Simulation summary

La2YLuO6 [Pm], +1.5% uniaxial strain along [100] by PBE -> mean electron effective mass 1.45 electron masses
ZrVC2 [R-3m], -3.6% uniaxial strain along [11-20], other dimensions held by PBE -> density of states within about 0.2 eV of the Fermi level 0.432 states/eV per atom, mean Fermi velocity 4.076 10⁵ m/s, energy relative to the unstrained cell 22.90 meV/atom, uniaxial stress, positive in tension -19.15 GPa
Ta3Nb3C2N [P3] by SevenNet-l3i5 (machine-learned potential) -> formation energy -0.66 eV per atom
BaIn4Si3 [P4/mmm] by PET-MAD-S 1.6 (machine-learned potential) (remark: doubtful: it relaxed to a cell whose proportions differ from the given one's by over 8%) -> lowest optical phonon at the zone centre (negative if imaginary) -46.67 cm⁻¹
SnSi4C5 [Cm] by GFN1-xTB (tight binding) (remark: doubtful) -> hole mass (harmonic mean over directions) 0.920 m_e
Ge5C3 [P-43m] by LDA -> shear modulus (Hill average) 113.7 GPa, Young's modulus (Hill average) 271.0 GPa, elastic constant C11 262.0 GPa, elastic constant C12 88.64 GPa, elastic constant C44 136.4 GPa
Bi2Se3, 2D sheet by r2SCAN -> electron affinity 4.37 eV
ZrTa2IrCo8 [Cm] by PBE -> density of states within about 0.4 eV of the Fermi level 1.161 states/eV per atom
α-NaAlO2 [R-3m], +2.4% biaxial strain in the (0001) plane by PBE -> strain normal to the (0001) plane -0.726 %
CaFe2Se4 [Fd-3m] by PBE (remark: not the ground state) -> density of states within about 0.4 eV of the Fermi level 0.938 states/eV per atom, spin polarisation near the Fermi level -81.12 %, largest spin moment on one atom 1.082 μB
SiGe [Cm] by PBEsol -> theoretical band gap 0.42 eV [measured: Si0.5Ge0.5 (alloy, amorphous): optical gap = 1.45 eV (film, hydrogenated a-Si,Ge:H, about 50 at.% Ge, glow discharge, Tauc plot)]
Al2NP [R-3m], -0.75% uniaxial strain along [1-100] by PET-OMat-S (machine-learned potential) -> energy relative to the unstrained cell 0.077 meV/atom, uniaxial stress, positive in tension -0.594 GPa